| Compound | Symmetry | Case | Functional | Remark | Distance from the K atom to its nearest neighbour, B (charge +1) [Å] | Distance from the K atom to its nearest neighbour, P (charge -1) [Å] |
|---|---|---|---|---|---|---|
| zinc-blende BP | F-43m | interstitial K | HSE06 | this charge state isn't settled | 2.32 | 2.46 |